With RPBE, we obtain for diffusive transport of Cl in a bulk bcc W matrix (remark: the same calculation in r2SCAN missed its lab check) an energy of the substitutional Cl above the most stable state of Cl there of 0.00 eV, an energy of the pair of substitutional Cl and a vacancy on W sites above the most stable state of Cl there of 1.64 eV and an energy of the Cl interstitial or interstitialcy above the most stable state of Cl there of 3.78 eV. With DFT-PBEsol, we obtain for GB diffusion of Cl in bcc Mo (along the Σ5(310)[001] STGB) (remark: the same calculation in r2SCAN missed its lab check) an energy of the substitutional Cl above the most stable state of Cl there of 0.00 eV and an energy of the Cl interstitial or interstitialcy above the most stable state of Cl there of 0.07 eV. With RPBE, we obtain for volume diffusion of chlorine in copper (remark: the same calculation in r2SCAN missed its lab check) an energy of the substitutional Cl above the most stable state of Cl there of 0.00 eV and an energy of the pair of substitutional Cl and a vacancy on Cu sites above the most stable state of Cl there of 0.24 eV.